[revPBE] ScZnAlO4 (Cm): theoretical band gap = 2.6 eV
[HSE06@PBE] ordered ZrSn0.5Ge0.5O4 (I-42m): theoretical band gap = 4.2 eV
[DFT-PBE] antifluorite K2S(111) surface, film thickness 4.3 Å: theoretical band gap = 1.8 eV
[DFT-PBEsol] HfS3 (P21/m), sheet, 2L: theoretical band gap = 1.0 eV [expt.: bulk HfS3 (ZrSe3 type, P21/m): optical gap = 1.95 eV (diffuse reflectance spectroscopy)]
[DFT-PBEsol] KLaTi2O6 (I-42m): theoretical band gap = 2.0 eV
[HSE06@PBE] B4 MgSe(11-20) surface, film thickness 10.6 Å: theoretical band gap = 3.7 eV [expt.: bulk MgSe (zincblende, F-43m): band gap = 4.0 eV]
[DFT-PBE] Hf2TiSiO8 (I-4m2): theoretical band gap = 3.6 eV
[DFT-PBE] ordered In0.5Al0.5P0.5Sb0.5 (R3m): theoretical band gap = 0.0 eV
[RPBE] diamond-cubic Ge(110) surface, hydrogen-terminated film, 4.0 Å thick: theoretical band gap = 1.7 eV
[DFT-r2SCAN] GaAl2As3(010) surface (Imm2), film thickness 12.1 Å: theoretical band gap = 1.3 eV
[r²SCAN+D3(BJ)] AgBiOCl2 (Cmcm): theoretical band gap = 1.6 eV
[DFT-PBE] WMoSe2STe, sheet: theoretical band gap = 1.5 eV